Calculated properties

## loss of one H atom from adsorbed Si2H6 to the Mo(110) surface, leaving SiH3SiH2* and H*, at an oxygen precoverage of 10.7 atoms per nm², 1.12 nm² surface supercell
harmonic transition-state theory on rev-vdW-DF2 results
remark: this method missed its lab check on clean surfaces' barriers; the layer rearranges into a lower form than its reference; the layer rearranges into a higher form than its reference, and a lower one may exist; an adsorbed state may be short-lived; the layer has a lower arrangement that the search missed; the barrier may be too low, as DFT didn't follow the whole path
lg(k_rev/s⁻¹) at 300 °C, site-normalised, unit coverages: 0.1